Q: What does r2SCAN meta-GGA give for BaPdSi₂ (#63)?
A: The calculated electronic band gap is 0.0 eV.